First-principles data

compound; case; method; remark; result
amorphous InGaZnO4 (cooled at 3 K/ps); "In atom (neighbours O at 2.03, 2.11 and 2.18 Å; H at 1.77 Å; nearest metal In at 3.06 Å; 1.77 Å from the defect) at an O vacancy holding one H (charge 0; as H on metal; the missing O was bonded to 3 In; nearest metals In at 2.1 Å, In at 2.1 Å, In at 2.2 Å, Zn at 2.9 Å and Ga at 3.5 Å)"; HSE06 on r2SCAN geometries; "a learned potential made the glass; it may ionize in a larger cell; this form is never the stable one in HSE06"; "net s spin on the atom (in its PAW sphere) 0.017 electrons; net p spin on the atom (in its PAW sphere) 0.028 electrons; net d spin on the atom (in its PAW sphere) 0.011 electrons"
Cu2O(100) with 5.6 bridging OH per nm² (a model of copper's native oxide); "MoCl5 adsorbed on a full inhibitor layer of aniline (bound by aniline + OH* → C6H6N* + H2O; 4.2 per nm²), 1.43 nm² cell, gas at 10 Pa"; transition-state theory on optB88-vdW//r2SCAN+rVV10; "not checked against measurements; the adsorbed precursor is ionized, so this holds only at about one per cell; with estimated vibrations"; log10 of the equilibrium fractional coverage by the intact molecule, ignoring reactions (400 °C) -6.2